Computed values

[r²SCAN] Ac2CaH8 (No. 71): average Bader volume per Ca atom = 13.8 Å³, average Bader volume per Ac atom = 23.1 Å³, average Bader volume per H atom = 10.2 Å³
[r²SCAN] RuPt5 (P4/mmm): average Bader volume per Ru atom = 12.9 Å³, average Bader volume per Pt atom = 15.4 Å³
[r²SCAN] CSnV2 (No. 166): average Bader volume per V atom = 9.9 Å³, average Bader volume per Sn atom = 23.5 Å³, average Bader volume per C atom = 11.8 Å³
[r²SCAN] Fr2NaTlF6 (Fm-3m): average Bader volume per Fr atom = 35.6 Å³, average Bader volume per Na atom = 8.6 Å³, average Bader volume per Tl atom = 14.6 Å³, average Bader volume per F atom = 15.7 Å³